DFT results

* bare (111)-oriented gold surface, ordered monolayer of the amine C10H6F17N (R-NH2 → RNH2*, R = 1H,1H,2H,2H-perfluorodecyl), coverage 2.75 molecules nm⁻², 1 per surface cell: optB88-vdW on rev-vdW-DF2 geometries (remark: not checked against measurements; without the herringbone reconstruction) monolayer formation energy per molecule from the uncoated substrate and the vapor (negative values favorable) -1.84 eV
* uncovered (110) surface of TiO2 with the rutile structure, ordered monolayer of the sulfonic acid C10H5F17O3S (R-SO3H → RSO3* + H*, R = 1H,1H,2H,2H-perfluorodecyl, H* on a surface anion), coverage 3.49 molecules nm⁻², 2 per surface cell: BEEF-vdW on rev-vdW-DF2 geometries (remark: not checked against measurements; sensitive to the slab's thickness) monolayer formation energy per molecule from the uncoated substrate and the vapor (negative values favorable) -2.11 eV
* adsorbate-free RuAl(110), ordered monolayer of the phosphonic acid C10H6F17O3P (R-PO(OH)2 → RPO3H* + ½ H2, R = 1H,1H,2H,2H-perfluorodecyl), coverage 2.28 molecules nm⁻², 2 per surface cell: BEEF-vdW on rev-vdW-DF2 geometries (remark: not checked against measurements; r2SCAN+rVV10's magnetism here may be an artefact) monolayer formation energy per molecule from the uncoated substrate and the vapor (negative values favorable) -2.16 eV, surface work function prior to functionalisation 4.92 eV
* bare (111)-oriented rhodium surface, ordered monolayer of the alkyne C12H5F17 (R-C≡CH → RCC* + ½ H2, R = 1H,1H,2H,2H-perfluorodecyl), coverage 3.22 molecules nm⁻², 2 per surface cell: BEEF-vdW on rev-vdW-DF2 geometries (remark: not checked against measurements) monolayer formation energy per molecule from the uncoated substrate and the vapor (negative values favorable) -2.28 eV, surface work function prior to functionalisation 5.36 eV
* bare (110)-oriented copper surface, ordered monolayer of the thiol C12H26S (R-SH → RS* + ½ H2, R = dodecyl), coverage 5.58 molecules nm⁻², 1 per surface cell: rev-vdW-DF2 (remark: not checked against measurements; without the metal adatoms that real thiolates bind; a thicker slab binds a little more weakly) monolayer formation energy per molecule from the uncoated substrate and the vapor (negative values favorable) -2.41 eV, area-normalized reaction energy with respect to the uncoated substrate and the vapor (negative values favorable) -13.4 eV/nm²
* adsorbate-free NiAl(110), ordered monolayer of the carboxylic acid C11H5F17O2 (R-COOH → RCOO* + ½ H2, R = 1H,1H,2H,2H-perfluorodecyl), coverage 3.46 molecules nm⁻², 2 per surface cell: r2SCAN+rVV10 on rev-vdW-DF2 geometries (remark: not checked against measurements) monolayer formation energy per molecule from the uncoated substrate and the vapor (negative values favorable) -2.33 eV, surface work function prior to functionalisation 4.87 eV
* bare WC(0001), ending in W, ordered monolayer of the thiol C6H6S (R-SH → RS* + ½ H2, R = phenyl), 4.55 molecules per nm², 2 per cell: optB88-vdW on rev-vdW-DF2 geometries (remark: not checked against measurements) monolayer formation energy per molecule from the uncoated substrate and the vapor (negative values favorable) -2.77 eV
* bare (111)-oriented palladium surface, ordered monolayer of the phosphonic acid C6H7O3P (R-PO(OH)2 → RPO3H* + ½ H2, R = phenyl), coverage 3.81 molecules nm⁻², 2 per surface cell: optB88-vdW on rev-vdW-DF2 geometries (remark: not checked against measurements; r2SCAN+rVV10's magnetism here may be an artefact) monolayer formation energy per molecule from the uncoated substrate and the vapor (negative values favorable) -1.60 eV
* bare Mo(110), ordered monolayer of the sulfonic acid C6H6O3S (R-SO3H → RSO3* + ½ H2, R = phenyl), 4.77 molecules per nm², 2 per cell: r2SCAN+rVV10 on rev-vdW-DF2 geometries (remark: not checked against measurements) monolayer formation energy per molecule from the uncoated substrate and the vapor (negative values favorable) -3.16 eV, surface work function prior to functionalisation 4.76 eV
* bare CoSi2(111), ending in a Si-Co-Si trilayer, ordered monolayer of the phosphonic acid C12H27O3P (R-PO(OH)2 → RPO3H* + ½ H2, R = dodecyl), coverage 3.28 molecules nm⁻², 2 per surface cell: optB88-vdW on rev-vdW-DF2 geometries (remark: not checked against measurements) monolayer formation energy per molecule from the uncoated substrate and the vapor (negative values favorable) -3.30 eV
* bare β-Ga2O3(010), ordered monolayer of the alcohol C12H26O (R-OH → RO* + H*, R = dodecyl, H* on a surface anion), 4.37 molecules per nm², 3 per cell: rev-vdW-DF2 (remark: not checked against measurements; the uncoated surface has a lower, rebuilt form) monolayer formation energy per molecule from the uncoated substrate and the vapor (negative values favorable) -2.67 eV, area-normalized reaction energy with respect to the uncoated substrate and the vapor (negative values favorable) -11.7 eV/nm²
* bare (111)-oriented silver surface, ordered monolayer of the phosphonic acid C11H26NO3P (R-PO(OH)2 → RPO3H* + ½ H2, R = 11-aminoundecyl), coverage 3.47 molecules nm⁻², 1 per surface cell: rev-vdW-DF2 (remark: not checked against measurements) monolayer formation energy per molecule from the uncoated substrate and the vapor (negative values favorable) -1.99 eV, area-normalized reaction energy with respect to the uncoated substrate and the vapor (negative values favorable) -6.9 eV/nm², surface work function prior to functionalisation 4.81 eV
* uncoated hexagonal La2O3 (0001), ordered monolayer of the amine C4H11N (R-NH2 → RNH2*, R = butyl), coverage 2.99 molecules nm⁻², 2 per surface cell: BEEF-vdW on rev-vdW-DF2 geometries (remark: not checked against measurements) monolayer formation energy per molecule from the uncoated substrate and the vapor (negative values favorable) -0.76 eV
* pristine (001) facet of monoclinic-phase WO3, ordered monolayer of the thiol C6HF5S (R-SH → RS* + H*, R = pentafluorophenyl, H* on a surface anion), coverage 1.84 molecules nm⁻², 1 per surface cell: r2SCAN+rVV10 on rev-vdW-DF2 geometries (remark: not checked against measurements; protons moved, so the layer isn't quite the equation's product) monolayer formation energy per molecule from the uncoated substrate and the vapor (negative values favorable) -1.05 eV
* 4H-SiC(0001), with one OH on each top Si atom, ordered monolayer of the silanetriol C6H7F9O3Si (O-H* + R-Si(OH)3 → O-Si(OH)2R* + H2O, R = 1H,1H,2H,2H-perfluorohexyl), coverage 2.44 molecules nm⁻², 1 per surface cell: optB88-vdW on rev-vdW-DF2 geometries (remark: not checked against measurements; on the hexagonally stacked one of this polytype's two terraces; the silanes aren't cross-linked) monolayer formation energy per molecule from the uncoated substrate and the vapor (negative values favorable) -1.38 eV
* adsorbate-free AlN(10-10), ordered monolayer of the phosphonic acid C2H7O3P (R-PO(OH)2 → RPO3H* + H*, R = ethyl, H* on a surface anion), coverage 3.24 molecules nm⁻², 1 per surface cell: r2SCAN+rVV10 on rev-vdW-DF2 geometries (remark: not checked against measurements; protons moved, so the layer isn't quite the equation's product) monolayer formation energy per molecule from the uncoated substrate and the vapor (negative values favorable) -7.13 eV